Simulation summary

Formula & Symmetry & System & measured & Method & Remark & Surface energy [J/m²] \\
\hline
(110) B2 ruthenium aluminide surface & Pm$\bar{3}$m & d$_{slab}$ = 6.4 Å & - & PET-OMat-S (machine-learned potential) & - & 2.1 \\
(010) orthorhombic TiNbO$_{4}$ surface & Cmmm & d$_{slab}$ = 6.8 Å & - & PBE & - & 0.5 \\
(11$\bar{2}$0) trigonal ordered In$_{0.5}$Ga$_{0.5}$N surface & P3m1 & d$_{slab}$ = 10.1 Å & - & PBEsol & - & 1.4 \\
(11$\bar{2}$0) trigonal ordered Cd$_{0.5}$Zn$_{0.5}$Se surface & P3m1 & d$_{slab}$ = 6.2 Å & - & PBEsol & - & 0.3 \\
wurtzite ZnO & P63mc & (10-10) surface, 11.2 Å film & - & PBEsol & - & 1.0 \\
rock-salt AgCl & Fm-3m & (001) surface, 11.2 Å film & - & RPBE & doubtful: it includes the strain energy of another functional's geometry & 0.0 \\
B2 MgLa & Pm-3m & (110) surface, 8.4 Å film & - & PBE & - & 0.8 \\
α-quartz SiO2 & P3121 & (0001) surface, 9.1 Å film & SiO2 (quartz, P3121): mean surface energy 0.78 J/m² (powder) & PBE & doubtful: it includes the strain energy of another functional's geometry & 2.2 \\